Task: estimate the optB88-vdW//rev-vdW-DF2 result for the reaction C2* → 2 C* on Al-terminated D023-ZrAl3(110) (remark: not checked against measurements).
Answer: ΔEr (each adsorbed species calculated separately) 0.17 eV

Q: What does RPBE//rev-vdW-DF2 give for the surface reaction Al(CH3)(ads) + H(ads) → Al(ads) + CH4(ads) on Al/Ru-terminated RuAl(110) (remark: this method puts whole depositions too far uphill)?
A: The ΔEr (each adsorbed species calculated separately) is 0.62 eV.

Q: What does rev-vdW-DF2 give for the step ZrBr4* + H* → ZrBr3* + HBr* on ZrSi2(021) in the setting with c < a < b, Si-terminated (remark: this method puts whole depositions too far uphill)?
A: The ΔEr (each adsorbed species calculated separately) is 1.15 eV.

Task: estimate the r²SCAN+rVV10 result for the reaction Hf-N + H2 → Hf-H + H-N of one molecule with one Hf-N bond in amorphous phase of Hf2Si2O5N2 (at one 2.05 Å bond picked for a low product, with the attacked Hf bonded to 3 N and 3 O, and the leaving N to 1 Si and 2 Hf at angles of 116° and 130° to the bond) (remark: this method missed its lab check on reaction energies; a learned potential made the glass; other bonds change too; the search is unsure in glasses with a metal; the attacked bond doesn't fully break).
Answer: ΔrE relative to the infinitely separated molecule and glass, negative if exoergic -0.50 eV